| Crystal | Case | Method | Remark | Shortest bond from adsorbate F to surface Ru [Å] |
|---|---|---|---|---|
| atomic F adsorbed on Ru(0001) precovered with 3.9 C per nm² | 1.02 nm² cell | rev-vdW-DF2 | the search may have missed a lower arrangement of the layer | 2.20 |
| MoF<sub>6</sub> on clean RuO<sub>2</sub>(110) | intact molecule, surface coverage 0.85 nm^-2 | rev-vdW-DF2 | at best metastable, as a reacted form is lower in r2SCAN+rVV10 | 2.11 |